PBEsol predicts that HfSnS4 in Cmmm (-0.75% uniaxial strain along [100]) has a maximum first-shell S–neighbour separation r_max of 2.631 angstrom and an average transverse strain of 0.109 %.
PBE gives Pb2BiNbO6 in P4/mmm an enthalpy of formation of -1.54 eV/atom.
PBEsol gives FeNiB in Fmmm (-0.5% biaxial strain in the (100) plane) a mean atomic volume of 8.5 Å³/atom.
PBE+D3(BJ) predicts that ZnSnO3 in R32 has a softest optical mode frequency at q = 0 (negative if unstable) of 90.59 1/cm.
r2SCAN gives the calcium tungsten oxide CaWO3 in Pm-3m, no. 221 a mean atomic volume of 12.3 Å³/atom.
PBEsol predicts that gamma-HMnO2 (at 4 GPa) has a m_e* of 1.53 m_0.
HSE06@PBE predicts that ordered AlP0.5Sb0.5 in P3m1, no. 156 (-1% uniaxial strain along [11-20]) has a computed lowest direct bandgap of 0.849 eV.
PBE predicts that the indium aluminum antimonide InAl2Sb3 in P3m1, no. 156 (remark: doubtful: it includes the strain energy of another functional's geometry) has an enthalpy of formation of 0.22 eV/atom.
r2SCAN predicts that La2Au2GeIn in P3m1, no. 156 (+3% uniaxial strain along [1-100]) has a mean atomic volume of 25.4 Å³/atom.
rVV10 gives In2B4N5As in Cm a computed band gap E_g of 0.00 eV.
LDA gives AgNi5Sn2 in Pm an average Ni-site bond length (12 nearest neighbors) of 2.628 angstrom.
PBEsol predicts that SbIn3O6 in R3, no. 146 has an enthalpy of formation of -1.52 eV/atom.
PBEsol predicts that CrNbAs2Cl2 in P2/m, no. 10 has a mean density of states in a window of roughly ±0.4 eV centred on E_F of 0.622 states/eV per atom and a largest local spin magnetic moment μ_spin of 2.183 μ_B.
LDA gives an ultrathin sheet of GeSe (+1% uniaxial strain in its plane, at right angles to a shortest lattice vector) a valence band maximum below the vacuum level of 4.46 eV.
SCAN gives rock-salt ZrN in Fm-3m, no. 225 a mean density of states in a window of roughly ±0.2 eV centred on E_F of 0.315 states/eV per atom and a mean magnitude of the group velocity on the Fermi surface of 10.71 10⁵ m/s.
PET-OMat-S (machine-learned potential) gives In4NP2Sb in P-4m2, no. 115 (+2.25% shear strain between [001] and [100]) a strain-induced change in total energy of 1.212 meV/atom and a shear stress component of 0.656 GPa.